First-principles data

Q: What does RPBE at r²SCAN's lattice give for Ga(Si)-B(Si) in 4H-carborundum in P63mc, no. 186 (4H polytype, charge -1, C1 symmetry, local vibrational mode: the 3rd highest of 3, in a phonon gap) (remark: its lab check passed, but had no case like this)?
A: The harmonic wavenumber (96-site cell, one k-point) is 656 cm-1.

Q: What does r²SCAN+rVV10 give for the band of the Si-N stretch of NH2 bonded to Si (the lower in wavenumber of 2 such; one mode per cell) at the reacting site after the step N-H* + HfCl4 → N-HfCl3* + HCl on amorphous Si3N4 surface terminated with 4.3 NH2 and 4.3 NH groups per nm² (1.2 nm² surface cell) (remark: such values missed their lab check in r2SCAN+rVV10; one small patch, and a learned potential made the glass; the product may have lower forms)?
A: The harmonic wavenumber is 809 cm-1 and the harmonic wavenumber with D in place of H is 774 cm-1.

Q: What does HSE06 at r²SCAN's lattice give for Zr(Al)-B(Al) in w-aluminium nitride (charge +1, C1 symmetry, local vibrational mode: the highest of 3 found about its light atoms, in a phonon gap) (remark: its lab check passed, but had no case like this; the structure may be metastable in r2SCAN; the defect has a further local mode, which wasn't calculated)?
A: The harmonic wavenumber is 624 cm-1.

Task: estimate the r²SCAN+rVV10 result for a loss peak (mostly the O-H stretch of weakly hydrogen-bonded OH bonded to Si) in the infrared difference spectrum (after less before, reacting groups only, field normal to the surface, 20 cm-1 line width) of the step O-SiMe3* + MoO2Cl2 → O-MoO2Cl* + SiMe3Cl (earlier: SiMe3(NMe2) binds at O-H and loses NMe2 as HNMe2) on hydroxylated (101) face of α-cristobalite SiO2 with 4.9 OH nm⁻² present as single silanols (1.6 nm² surface cell) (remark: such values missed their lab check in r2SCAN+rVV10; the product may have lower forms).
Answer: harmonic wavenumber 3696 cm-1